Simulation summary

| Crystal | Symmetry | Case | Method | Remark | Result | experiment |
|---|---|---|---|---|---|---|
| 4H-Ag | P6₃/mmc, No. 194 | (0001) face, 16.7 Å film | RPBE | - | surface energy per unit area 0.53 J m⁻² | Ag (Fm-3m): mean surface energy 1.1 J/m² |
| orthorhombic Rb₂SnBr₃Cl₃ | Fmm2, No. 42 | - | HSEsol | doubtful: it includes the strain energy of another functional's geometry | excess enthalpy over a mechanical mixture of Fm3̄m Rb₂SnCl₆ and Fm3̄m Rb₂SnBr₆ 4.578 meV per atom | - |
| LaIrP | I41md | (110) surface, 5.8 Å film | r2SCAN | - | density of electronic states g(E) within roughly 0.2 eV on either side of the Fermi level 0.423 states/eV per atom | - |
| orthorhombic Cd₂SnO₄ | Pbam, No. 55 | (010) face, 14.9 Å film | PBEsol | - | VBM depth below vacuum 5.92 eV | - |
| cubic AlSb | - | (110) face, 8.7 Å film | PBEsol | - | E_vac − E_CBM 4.24 eV | electron affinity 3.65 eV (single crystal, (110) face, photoelectric threshold minus gap) |
| BiSbSeTe₂ | - | neutral missing tellurium atom (next to 2 Bi and 1 Sb) in a sheet, 20-atom cell | PBEsol | doubtful | VBM depth below vacuum 4.77 eV | - |
| trigonal CaCd₂As₂ | P3̄m1, No. 164 | (112̄0) face, 8.9 Å film | CHGNet 0.3.0 (machine-learned potential) | - | surface energy per unit area 0.29 J m⁻² | - |
| CuAu-type LiBi | - | substitutional silver impurity at the bismuth site, 1 in 16 | PBEsol | doubtful | energy of substitution 0.56 eV | - |